{"formula": "Sn₂Pb₂SeS₃", "sg": "P4/mmm", "xc": "DFT (PBE)", "remark": "doubtful: the cell and its end members may not have kept one structure", "energy relative to the composition-weighted average of Pb₄SeS₃ and Sn₄SeS₃ in their Pm3̄m forms [meV/atom]": 9.988}
{"formula": "BiSbS₃", "sg": "P2₁/m", "xc": "LDA (VWN)", "electron effective mass m* [m_0]": 0.19}
{"formula": "TiGe₂O₆(001) surface", "sg": "C2", "case": "17.3 Å slab", "xc": "DFT (PBEsol)", "calculated Eg [eV]": 3.95}
{"formula": "TiNbRu₂(110) surface", "sg": "Fm3̄m", "case": "8.9 Å slab", "xc": "DFT (PBE)", "remark": "doubtful", "density of electronic states g(E) within roughly 0.2 eV on either side of the Fermi level [states/eV per atom]": 0.744}
{"formula": "Zr4Al2CN", "sg": "P-3m1", "case": "neutral Al vacancy, 32-atom cell, from the pure elements", "xc": "DFT (PBEsol)", "formation enthalpy [eV]": 2.87}
{"formula": "CrB-type CaSi(001) surface", "case": "3.9 Å slab", "xc": "DFT (PBE)", "surface energy per unit area [J/m^2]": 0.85}
{"formula": "rock-salt ZrC(110) surface", "sg": "Fm3̄m", "case": "6.6 Å slab", "xc": "DFT-LDA", "calculated Eg [eV]": 0.00}
{"formula": "Cs₂CdF₄(001) surface", "sg": "I4/mmm", "case": "22.3 Å slab", "xc": "DFT (PBE)", "valence band maximum below the vacuum level [eV]": 5.50}
{"formula": "Ni₃Fe", "case": "thin (111)-oriented layer, t ≈ 8 Å, outermost Ni atoms replaced with Pd", "xc": "DFT (PBE)", "largest local magnetic moment (spin contribution) [μB]": 3.041}
{"formula": "SnPb₃C₂Ge₂", "sg": "P3m1", "xc": "DFT (PBE)", "volume [Å3/atom]": 25.2}
{"formula": "PbSnO₂", "sg": "P4mm", "case": "2D sheet, 3 layers thick", "xc": "HSE06@PBE", "remark": "doubtful", "valence band maximum below the vacuum level [eV]": 6.00}
{"formula": "LiAlO2", "sg": "P41212", "case": "Zn substituting for Li, 1 in 8", "xc": "PET-OMat-S+D3(BJ) (machine-learned potential)", "substitutional energy [eV]": 3.79}
{"formula": "ScGaAl₂N₄", "sg": "Pm", "case": "silicon incorporated on the aluminum sublattice (site 2 of 2), substitution level 1/8", "xc": "DFT-LDA", "net spin magnetisation per cell [μB]": 0.926, "largest local magnetic moment (spin contribution) [μB]": 0.337}
{"formula": "BiSeI(010) surface", "sg": "Pnma", "case": "8.5 Å slab", "xc": "DFT-LDA", "valence band maximum below the vacuum level [eV]": 6.07, "measured": "BiSeI (Pnma): ionisation energy 6.3 eV (approximate, BiOI contamination on sample surface)"}
{"formula": "GaAlO₃(112̄0) surface", "sg": "R3c", "case": "4.9 Å slab", "xc": "PBE+D3(BJ)", "remark": "doubtful: it includes the strain energy of another functional's geometry", "surface energy per unit area [J/m^2]": 1.97}
{"formula": "1T-TiSe2", "sg": "P-3m1", "case": "sheet, 4 layers", "xc": "DFT-LDA", "cleavage energy [J/m^2]": 0.33}
{"formula": "Pb₄SeS₃", "sg": "Pm3̄m", "xc": "DFT-LDA", "remark": "doubtful: it includes the strain energy of another functional's geometry", "energy relative to the composition-weighted average of PbS and PbSe in their Fm3̄m forms [meV/atom]": 10.29}
{"formula": "B20 MnSi(001) surface", "sg": "P2₁3", "case": "9.0 Å slab", "xc": "DFT (PBEsol)", "work function φ [eV]": 4.34}
{"formula": "CdSbS₂Cl(001) surface", "sg": "Pnma", "case": "12.8 Å slab", "xc": "DFT (PBE)", "valence band maximum below the vacuum level [eV]": 5.45}
{"formula": "InTe", "sg": "P6₃/mmc", "case": "2D sheet, 1 monolayer", "xc": "r2SCAN+rVV10", "orientationally averaged effective hole mass (harmonic average) [m_0]": 3.555}
{"formula": "ZrMoTe₄", "sg": "P2₁/m", "case": "tantalum incorporated on the zirconium sublattice, 25% Ta substitution", "xc": "DFT (PBEsol)", "density of electronic states g(E) within roughly 0.4 eV on either side of the Fermi level [states/eV per atom]": 0.451}
{"formula": "Sn3ZnO4", "sg": "Pmm2", "xc": "MACE-MPA-0+D3(BJ) (machine-learned potential)", "bulk elastic modulus [GPa]": 42}
{"formula": "HfNbO₄", "sg": "P4̄m2", "xc": "DFT (PBEsol)", "volume [Å3/atom]": 10.5}
{"formula": "Ge₂N₂O(110) surface", "sg": "Cmc2₁", "case": "9.8 Å slab", "xc": "vdW-DF-cx", "valence band maximum below the vacuum level [eV]": 6.53}